Calculated properties

[HSE] La2MgMoO6 (P-1), (1-11) surface, ending in 2 O over O, from the bulk band edges: ionization potential = 4.68 eV